Calculated properties

| crystal | system | theory | remark | initial-state Ga 1s core-level binding energy shift relative to the Ga average in the defect-free film [eV] | initial-state contribution to the Ga 1s binding energy shift, referenced to the same atom with no defect present [eV] |
|---|---|---|---|---|---|
| amorphous InGaZnO₄ | Ga atom (bonded to 6 O; 3.05 Å from the defect) at interstitial H (charge -1; as H on metal; nearest metals In at 1.8 Å, In at 1.8 Å, Ga at 2.7 Å, Ga at 3.1 Å and In at 3.2 Å) | r2SCAN | not checked against measurements; a learned potential made the glass; usually not the lowest form at this charge; without the cell's charged background, about 0.2 eV higher per unit of positive charge; with the core hole its sign may differ | -0.40 | -0.13 |
| amorphous InGaO_x (In/Ga = 1/1) | Ga atom (bonded to 4 O; 3.09 Å from the defect) at an O vacancy holding one H (charge -1; as H on metal; the missing O was bonded to 3 In; nearest metals In at 1.6 Å, In at 2.1 Å, Ga at 3.1 Å, In at 3.5 Å and In at 3.6 Å) | r2SCAN | not checked against measurements; a learned potential made the glass; it may ionize in a larger cell; metals trap two of the electrons, and in HSE06 such forms are almost never as stable as charge +1; without the cell's charged background, about 0.2 eV higher per unit of positive charge; with the core hole its sign may differ | 0.29 | 0.04 |